Calculated properties

According to GGA-PBEsol, the (11-20) surface of Au2Cu3InSn6 [R-3] (7.5 Å film) has a theoretical band gap of 0.00 eV. At the PBEsol+SOC level, a (112̄0)-oriented PtMnGe surface [P6̄m2, No. 187] (4.2 Å thin film) shows a density of states within about 0.2 eV of the Fermi level of 0.678 states/eV per atom, a largest spin moment on one atom of 3.697 μB and a largest orbital moment on one atom, in size of 0.033 μB.